Simulation summary

Task: estimate the r²SCAN result for shandite-type Ni$_{3}$In$_{2}$Se$_{2}$ ((11-20) in-plane biaxial strain of -1.5%).
Answer: density of states N(E) averaged over approximately E$_{F}$ ± 0.2 eV 0.492 states/eV per atom, strain energy per atom 3.341 meV atom⁻¹ and average in-plane normal stress (+ tensile, − compressive) -2.138 GPa

Q: What does HISS give for BePbGe2P4 (I-4)?
A: The density of states N(E) averaged over approximately E$_{F}$ ± 0.2 eV is 0.368 states/eV per atom.

Q: What does HSEsol give for hexagonal ZrPtSn (P-62m) (remark: doubtful: the average over energy may be far from the value at the Fermi level itself, and can even change the other way)?
A: The density of states N(E) averaged over approximately E$_{F}$ ± 0.2 eV is 0.428 states/eV per atom.

Task: estimate the HSE06 result for orthorhombic Zr$_{2}$AuGa (Pmm2).
Answer: density of states N(E) averaged over approximately E$_{F}$ ± 0.2 eV 0.488 states/eV per atom and Fermi velocity averaged over the Fermi surface 4.226 10⁵ m/s

Task: estimate the HSE06+D3(BJ) result for 1T-NbSe2 (P-3m1).
Answer: density of states N(E) averaged over approximately E$_{F}$ ± 0.2 eV 0.416 states/eV per atom and Fermi velocity averaged over the Fermi surface 6.492 10⁵ m/s

Task: estimate the AM05 result for ZrCu5Sb (P4/mmm).
Answer: density of states N(E) averaged over approximately E$_{F}$ ± 0.2 eV 0.609 states/eV per atom

Task: estimate the HSE06 result for anti-NiAs-type NbN ((11-20) in-plane biaxial strain of -0.5%).
Answer: density of states N(E) averaged over approximately E$_{F}$ ± 0.2 eV 0.128 states/eV per atom, strain energy per atom 1.229 meV atom⁻¹ and average in-plane normal stress (+ tensile, − compressive) -3.755 GPa

Q: What does LDA give for Ta2PtCu3 (R-3m) (on the lattice of Ta2PtAl3)?
A: The density of states N(E) averaged over approximately E$_{F}$ ± 0.2 eV is 1.192 states/eV per atom.

Q: What does AM05 give for orthorhombic TiTa$_{2}$Ge$_{2}$Si$_{4}$ (C222)?
A: The density of states N(E) averaged over approximately E$_{F}$ ± 0.2 eV is 0.249 states/eV per atom.

Task: estimate the WC result for orthorhombic Ta$_{2}$PtPd (Cmmm) ((001) in-plane biaxial strain of +1%).
Answer: density of states N(E) averaged over approximately E$_{F}$ ± 0.2 eV 0.646 states/eV per atom and Fermi velocity averaged over the Fermi surface 5.391 10⁵ m/s

Q: What does PBEsol+D3(BJ) give for hexagonal CaCu$_{2}$Ga$_{3}$ (P6/mmm)?
A: The density of states N(E) averaged over approximately E$_{F}$ ± 0.2 eV is 0.262 states/eV per atom.

Q: What does WC give for tetragonal HfCu$_{6}$Ga (P4/mmm) (at the lattice parameters of HfRh$_{6}$Ga)?
A: The density of states N(E) averaged over approximately E$_{F}$ ± 0.2 eV is 0.623 states/eV per atom.

Task: estimate the r²SCAN result for monoclinic RbAgAsCl$_{6}$ (C2) (at the lattice parameters of KAgAsCl$_{6}$) (remark: doubtful: the average over energy may be far from the value at the Fermi level itself, and can even change the other way).
Answer: density of states N(E) averaged over approximately E$_{F}$ ± 0.2 eV 0.555 states/eV per atom

Task: estimate the r²SCAN result for trigonal MgLaNi$_{2}$Bi$_{2}$ (P-3m1).
Answer: density of states N(E) averaged over approximately E$_{F}$ ± 0.2 eV 0.574 states/eV per atom

Task: estimate the SCAN result for tetragonal HfAlC$_{2}$ (P4/mmm) (uniaxial [001] strain of +1.2%).
Answer: density of states N(E) averaged over approximately E$_{F}$ ± 0.2 eV 0.581 states/eV per atom, Fermi velocity averaged over the Fermi surface 4.601 10⁵ m/s, strain energy per atom 1.322 meV atom⁻¹ and σ (uniaxial, tension positive) 3.367 GPa

Task: estimate the LDA result for MgZrTa (Cmme).
Answer: density of states N(E) averaged over approximately E$_{F}$ ± 0.2 eV 1.002 states/eV per atom

Q: What does r²SCAN give for tetragonal WZnAl$_{2}$ (I-4m2)?
A: The density of states N(E) averaged over approximately E$_{F}$ ± 0.2 eV is 0.124 states/eV per atom.

Task: estimate the HSE06 result for monoclinic WAs$_{2}$ (C2/m) (under uniaxial strain of +3% in the [010] direction, other dimensions fixed).
Answer: density of states N(E) averaged over approximately E$_{F}$ ± 0.2 eV 0.257 states/eV per atom, strain energy per atom 11.50 meV atom⁻¹ and σ (uniaxial, tension positive) 6.910 GPa

Task: estimate the PBEsol result for B2 AuMg (Pm-3m).
Answer: density of states N(E) averaged over approximately E$_{F}$ ± 0.2 eV 0.282 states/eV per atom and Fermi velocity averaged over the Fermi surface 13.41 10⁵ m/s

Task: estimate the PBEsol result for tetragonal SrHg$_{2}$Al$_{2}$ (I4/mmm).
Answer: density of states N(E) averaged over approximately E$_{F}$ ± 0.2 eV 0.356 states/eV per atom, arithmetic mean of the Voigt and Reuss shear moduli 28.25 GPa, VRH-averaged elastic modulus E 73.66 GPa, single-crystal elastic constant C11 99.14 GPa, single-crystal elastic constant C12 32.95 GPa and single-crystal elastic constant C13 52.65 GPa

Task: estimate the PBEsol result for corundum-type V$_{2}$O$_{3}$ (uniaxial [0001] strain of +1.6%).
Answer: density of states N(E) averaged over approximately E$_{F}$ ± 0.2 eV 0.310 states/eV per atom and maximum spin magnetic moment on a single atom 0.869 μ_B
As measured, unstrained V2O3 (R-3c) has an ordered moment of 1.2 μB (for V).

Task: estimate the HSE06 result for trigonal Ca$_{2}$Ag$_{3}$ (P-3m1).
Answer: density of states N(E) averaged over approximately E$_{F}$ ± 0.2 eV 0.450 states/eV per atom

Q: What does rev-vdW-DF2 give for B11 TiAu (P4/nmm)?
A: The density of states N(E) averaged over approximately E$_{F}$ ± 0.2 eV is 0.532 states/eV per atom and the Fermi velocity averaged over the Fermi surface is 4.225 10⁵ m/s.

Task: estimate the PBEsol result for monoclinic LaGaZn (C2/m) (at the lattice parameters of LaGaAl).
Answer: density of states N(E) averaged over approximately E$_{F}$ ± 0.2 eV 0.710 states/eV per atom, polarization-averaged intraband plasma energy 3.542 eV and ρ × λ (directional average) 16.82 10⁻¹⁶ Ω m²